Calculated properties

Formula  Space group  Method  Result
hexagonal La2PdAl3  #194  r2SCAN  interband ε_2 at 0.5 eV 67; interband ε_2 at 0.75 eV 50; interband ε_2 at 1 eV 39; interband ε_2 at 1.25 eV 35; interband ε_2 at 1.5 eV 27; interband ε_2 at 2 eV 25
HoRh2  Fd-3m  r2SCAN  interband ε_2 at 0.5 eV 81; interband ε_2 at 0.75 eV 74; interband ε_2 at 1 eV 61; interband ε_2 at 1.25 eV 47; interband ε_2 at 1.5 eV 49; interband ε_2 at 2 eV 24
monoclinic MgScTa2N4  #10  r2SCAN  interband ε_2 at 3 eV 4.2; interband ε_2 at 5 eV 2.6
hexagonal BaMg2In3  #194  r2SCAN  interband ε_2 at 3 eV 8.7; interband ε_2 at 5 eV 3.0
trigonal Sr2Au6In  #164  r2SCAN  interband ε_2 at 3 eV 5.7; interband ε_2 at 5 eV 5.2
monoclinic ruthenium monosilicide (RuSi)  #14  r2SCAN  interband ε_2 at 0.5 eV 29; interband ε_2 at 0.75 eV 24; interband ε_2 at 1 eV 20; interband ε_2 at 1.25 eV 18; interband ε_2 at 1.5 eV 14; interband ε_2 at 2 eV 14
LaMg8Ni4  I4/mmm  r2SCAN  interband ε_2 at 3 eV 10; interband ε_2 at 5 eV 4.4
hexagonal Ca3Ag3SiP2  #189  r2SCAN  interband ε_2 at 3 eV 18; interband ε_2 at 5 eV 6.0
Sr2NiCuSb2  P-6m2  r²SCAN+rVV10  interband ε_2 at 3 eV 6.4; interband ε_2 at 5 eV 5.6
monoclinic RhIr2B2  #11  r2SCAN  interband ε_2 at 3 eV 15; interband ε_2 at 5 eV 10
orthorhombic YScS  #59  r2SCAN  interband ε_2 at 0.5 eV 54; interband ε_2 at 0.75 eV 35; interband ε_2 at 1 eV 23; interband ε_2 at 1.25 eV 21; interband ε_2 at 1.5 eV 18; interband ε_2 at 2 eV 10
tetragonal Ca2MgRh4As3  #115  r2SCAN  interband ε_2 at 0.5 eV 54; interband ε_2 at 0.75 eV 46; interband ε_2 at 1 eV 37; interband ε_2 at 1.25 eV 24; interband ε_2 at 1.5 eV 20; interband ε_2 at 2 eV 16
Zr6BiSb  Pm-3  r2SCAN  interband ε_2 at 3 eV 11; interband ε_2 at 5 eV 11
orthorhombic AuGeS  #38  r2SCAN  interband ε_2 at 0.5 eV 0.28; interband ε_2 at 0.75 eV 2.5; interband ε_2 at 1 eV 4.0; interband ε_2 at 1.25 eV 4.2; interband ε_2 at 1.5 eV 3.9; interband ε_2 at 2 eV 3.2
La2Rh4Sn3Sb  P-4m2  r2SCAN  interband ε_2 at 3 eV 9.1; interband ε_2 at 5 eV 7.4
ZrPd4As2  P42/mnm  r2SCAN  interband ε_2 at 3 eV 12; interband ε_2 at 5 eV 7.3